Task: estimate the r2SCAN on r2SCAN+rVV10 geometries result for the adsorbed product of the step O-Ni(acac)* + N2H4 → O-Ni(NHNH2)* + Hacac (earlier: Ni(acac)2 binds at O-H and loses acac as Hacac) on (101)-oriented α-cristobalite SiO2 with a single-silanol surface concentration of 4.9 × 10¹⁴ cm⁻² (coverage 0.61 per nm²) (remark: the product may have lower forms).
Answer: vacuum level (VL) shift due to the adsorbate, referenced to the adsorbate-free surface -0.94 eV

Task: estimate the r2SCAN on HSE06 geometries result for a Mn dopant on a Hf site in ordered Hf0.5Zr0.5O2 (No. 7) (polar orthorhombic phase, Hf and Zr in alternate (001) planes, charge +1, spin 2, about C1 symmetry, nucleus: O with 2 Hf at 2.01 to 2.23 Å and 1 Zr at 2.16 Å, 4.01 Å from the atom with the most spin) (remark: a state with opposed spins is lower; the ground state is unsure).
Answer: e²qQ/h for ¹⁷O 1.60 MHz and spin-up minus spin-down electron count in the atom's Voronoi cell 0.062 electrons

Q: What does r2SCAN give for a Zn atom (bonded to 4 O at 1.99 to 2.06 Å) in amorphous InGaZnO_x (In/Ga/Zn molar ratio 1/1/4) (defect-free, quenched sample 6) (remark: such values missed their lab check; a learned potential made the glass)?
A: The ⁶⁷Zn quadrupole coupling constant (C_Q) is -14.9 MHz and the electric field gradient asymmetry parameter is 0.43.

Q: What does rev-vdW-DF2 give for the bond-breaking step HCHO* → HCO* + hydrogen adatom on iridium (111) with a preadsorbed CH2CHCH2 density of 2.9 nm⁻² (1.03 nm² cell) (remark: not checked against measurements)?
A: The reaction energy relative to isolated adsorbed species, without coadsorbate interactions is -0.63 eV.

Task: estimate the ωB97X-D3(BJ) result for an intermediate of the gas-phase ligand exchange Ti(N(CH3)2)4 + SiH2Cl2 → TiH(N(CH3)2)3 + SiHCl2N(CH3)2 (singlet, with both the old and the new bonds).
Answer: interatomic distance R(Ti-N) for the bond cleaved during the reaction 2.15 angstrom, Mayer bond order for the titanium–nitrogen bond that undergoes cleavage in the reaction 0.47, interatomic distance R(Si-H) for the bond cleaved during the reaction 1.61 angstrom, Mayer bond order for the silicon–hydrogen bond that undergoes cleavage in the reaction 0.57, r(Ti–H) for the bond made in the reaction 1.91 angstrom and Mayer bond order of the Ti–H bond formed in the reaction 0.34

Q: What does transition-state theory with Eckart tunneling on r2SCAN-D4//ωB97X-D3(BJ) give for the exchange reaction Si(CH2CH3)3(CH3)(g) + Zn(C2H5)2(g) → Si(CH2CH3)4(g) + Zn(C2H5)(CH3)(g) (remark: not checked against measurements)?
A: The log10 of the high-pressure-limit rate constant (cm³ molecule⁻¹ s⁻¹) at 100 °C is -44.7, the log10 of the high-pressure-limit rate constant (cm³ molecule⁻¹ s⁻¹) at 200 °C is -38.9, the log10 of the high-pressure-limit rate constant (cm³ molecule⁻¹ s⁻¹) at 300 °C is -35.0 and the log10 of the high-pressure-limit rate constant (cm³ molecule⁻¹ s⁻¹) at 400 °C is -32.3.

Task: estimate the PBEsol on r2SCAN geometries result for Na diffusion via vacancies in Ta2C (No. 164) (on Ta's site, paired with a vacancy of Ta, rich limits set by the pure elements or spontaneous vacancies, ignoring other compounds) (remark: the same calculation in r2SCAN missed its lab check; diffusion in real samples may be far faster).
Answer: E_a for diffusion, equilibrium c_v, Ta-rich 8.35 eV and E_a for diffusion, equilibrium c_v, C-rich 7.35 eV

Task: estimate the rev-vdW-DF2//r2SCAN+rVV10 result for the reaction Zr(NMe2)4 → Zr(NMe2)3* + NMe2* (dissociative adsorption) on bare wurtzite ZnO(10-10) (1.34 nm² cell) (remark: r2SCAN+rVV10 missed its lab check on barriers; a higher saddle may lie on the way; crowded by its periodic images; the saddle covers only a later part of the step; the saddle covers only part of the step).
Answer: activation energy for the back reaction 0.08 eV

Task: estimate the r2SCAN result for an O atom (bonded to 2 In and 2 Zn; 3.87 Å from the defect) at an O vacancy holding one H (charge +1; as H on metal; the missing O was bonded to 3 In and 2 Zn; nearest metals Zn at 1.9 Å, In at 2.1 Å, In at 2.5 Å, In at 2.7 Å and Zn at 2.7 Å) in amorphous In-Zn oxide (In:Zn = 1:2) (remark: not checked against measurements; a learned potential made the glass; without the cell's charged background, about 0.2 eV higher per unit of positive charge; with the core hole its sign may differ).
Answer: O 1s binding energy shift in the initial-state approximation, relative to the O mean in the pristine film 0.12 eV and O 1s binding energy shift without final-state effects, relative to the same atom in the absence of the defect 0.46 eV

Q: What does PBEsol on HSE06 geometries give for a substitutional Cd impurity in cubic diamond (C) (charge +1, spin 3/2, about Td symmetry, nucleus: Cd with 12 C at 1.92 to 2.58 Å, part of the defect, 1.92 Å from the atom with the most spin) (remark: the isotropic part lacks core polarization)?
A: The isotropic part of the hyperfine interaction with cadmium-111 is 199 MHz and the anisotropic ¹¹¹Cd hyperfine coupling constant b (A∥ = a + 2b) is 0.00 MHz.

Task: estimate the ωB97M-V/C-PCM//B3LYP-D4 result for the breaking of the Si-N bond by F⁻(aq) in silicon nitride modeled as the cluster SiF3-N(SiH3)2 (4 further explicit waters, etchant at 1 mol/L, associative path) (remark: this method missed its lab check; no saddle was found, so a constrained structure stands in for it; in ωB97M-V/SMD it lies below a neighboring minimum, so is no barrier from that side).
Answer: ΔG_TS1 relative to the sum of the isolated reactants (Si–F bond making, T = 25 °C) 36.4 kJ mol⁻¹

Q: What does PBEsol give for a perfect crystal of bcc Mo (pulled normal to (110) at 0 K with the lateral lattice held and no shear, in its smallest cell, which allows no slip, tension positive)?
A: The normal stress at 30% strain is 46.6 GPa, the normal stress at 33% strain is 46.1 GPa and the normal stress at 36% strain is 45.2 GPa.